DFT results

Crystal & Space group & Theory & Result \\
\hline
Na2ZnTe2 & Ibam & r2SCAN+rVV10 & D_calc 4.31 g/cm³; ΔE vs. competing phases 7 meV per atom; atomisation energy per atom 2.66 eV atom⁻¹ \\
Na₂InPb & Pmmm & r2SCAN+rVV10 & magnetic moment 0.0 μB/atom \\
ordered Rb₀.₅K₀.₂₅Na₀.₂₅Te & P6̄m2 & PBE & enthalpy of formation -0.8 eV atom⁻¹ \\
vacancy-ordered double perovskite rubidium hexabromopalladate & - & optB86b-vdW & D_calc 4.56 g/cm³; ΔE vs. competing phases -71 meV per atom \\